Compound	System	Theory	Remark	Initial-state In 1s binding-energy shift (relative to its element's mean in the defect-free film) [eV]	Initial-state In 1s binding-energy shift (relative to the same atom without the defect) [eV]
non-crystalline InGaZnO4 formed by cooling at 270 kelvin per picosecond	In atom (bonded to 5 O; 3.74 Å from the defect) at interstitial H (charge -1; as a hydroxyl; nearest metals Ga at 2.5 Å, In at 2.7 Å, Zn at 3.0 Å, In at 3.4 Å and In at 3.5 Å)	r2SCAN	not checked against measurements; a learned potential made the glass; it may ionize in a larger cell; metals trap two of the electrons, and in HSE06 such forms are almost never as stable as charge +1; without the cell's charged background, about 0.2 eV higher per unit of positive charge; with the core hole its sign may differ	-0.23	-0.42